Computed values

Within r²SCAN+rVV10, the (110) face of ordered Mg0.2Cd0.8S (No. 82) (top layer a half layer of S, then Cd, S and Cd) is found to have an outer atoms move out from slab middle (S) of 0.09 Å.
The (001) face of PrLiGe2 (No. 62) (top layer Ge, then Pr) was studied in r²SCAN, where its outer atoms move out from slab middle (Ge) equals -0.04 Å.
The (001) surface of Ba2Yb(BO3)2Cl (P21/m) (ending in Ba over Cl) was studied in r²SCAN, where its outer atoms move out from slab middle (Ba) equals -0.16 Å.
Within r²SCAN, the (111) surface of Ti3W (Fm-3m) (ending in half a plane of Ti over Ti and W) is found to have an outer atoms move out from slab middle (Ti) of -0.34 Å.
The (100) face of Al3LaCaO7 (No. 4) (top layer a half layer of La, then Ca) was studied in r²SCAN, where its outer atoms move out from slab middle (La) equals -0.29 Å.
The (100) face of La4As2O3S6 (No. 45) (top layer AsS, then S, S and La) was studied in r²SCAN, where its outer atoms move out from slab middle (S) equals -0.19 Å and its outer atoms move out from slab middle (As) equals -0.39 Å.
The (110) face of LiSr2AlC4N8 (No. 15) (top layer N, then LiSrC) was studied in r²SCAN, where its outer atoms move out from slab middle (N) equals -0.07 Å.
The (001) face of SbO5S (No. 2) (top layer a half layer of Sb, then O) was studied in r²SCAN, where its outer atoms move out from slab middle (Sb) equals -0.26 Å.
The (10-11) face of Co3ZrB2 (No. 191) (top layer a half layer of Co, then B) was studied in r²SCAN, where its outer atoms move out from slab middle (Co) equals -0.35 Å.
The (100) face of SrCu(OH)4·H2O (No. 13) (top layer a half layer of O, then H and H) was studied in r²SCAN, where its outer atoms move out from slab middle (O) equals -0.46 Å.
The (10-110) face of TmTlS2 (No. 166) (top layer S, then TlTm) was studied in r²SCAN+rVV10, where its outer atoms move out from slab middle (S) equals -0.09 Å.
Within r²SCAN+rVV10, the (100) face of BaP4Te2 (No. 62) (top layer Te, then Ba) is found to have an outer atoms move out from slab middle (Te) of 0.01 Å.
Within r²SCAN, the (10-10) face of Nb3TiS6 (No. 182) (top layer a half layer of Nb2S4, then TiNb2S4) is found to have an outer atoms move out from slab middle (S) of 0.09 Å and an outer atoms move out from slab middle (Nb) of -0.28 Å.
The (110) surface of L12 TaRh3 (Pm-3m) (ending in half a plane of Rh over TaRh) was studied in r²SCAN, where its outer atoms move out from slab middle (Rh) equals -0.14 Å.
Within r²SCAN, the (110) face of CuSO4 (No. 62) (top layer O, then 2 O) is found to have an outer atoms move out from slab middle (O) of 0.03 Å.
The (10-10) surface of Zr5GeSb3 (P63/mcm) (ending in Sb over Zr) was studied in r²SCAN, where its outer atoms move out from slab middle (Sb) equals 0.09 Å.